DFT results

According to rev-vdW-DF2, Sn3CuO4 (P4mm) (-2% biaxial strain parallel to (001)) has a DOS within ~0.4 eV of EF of 0.186 states/eV per atom, an E_strained − E_unstrained of 8.617 meV per atom and a mean in-plane stress (negative in compression) of -4.118 GPa.

At the DFT-r2SCAN level, CuPt12Re3 (P4/mmm) (applied [001]–[100] shear of +3%) shows a DOS within ~0.4 eV of EF of 1.103 states/eV per atom, an E_strained − E_unstrained of 5.259 meV per atom and a shearing stress (τ) of 3.786 GPa.

According to DFT-r2SCAN, HfZr2Co9 (R-3m) (-2% biaxial strain in the (0001) plane) has a DOS within ~0.4 eV of EF of 1.332 states/eV per atom, an E_strained − E_unstrained of 14.43 meV per atom and a mean in-plane stress (negative in compression) of -9.653 GPa.

At the BEEF-vdW level, ScIn4CuO8 (F-43m) (keeping the CuIn4AlO8 lattice) (remark: doubtful: the average over energy may be far from the value at the Fermi level itself, and can even change the other way) shows a DOS within ~0.4 eV of EF of 0.494 states/eV per atom.